First-principles data

crystal, symmetry, method, "electrons per atom (filled shells, Zr 4d)", "band centre from the Fermi level (filled shells, Zr 4d) [eV]", "electrons per atom (filled shells, W 5d)", "band centre from the Fermi level (filled shells, W 5d) [eV]", "electrons per atom (filled shells, Fe 3d)", "band centre from the Fermi level (filled shells, Fe 3d) [eV]"
Fe8 W3 Zr1, No. 156, r2SCAN, 3.2, -2.43, 5.1, -2.43, 6.7, -2.71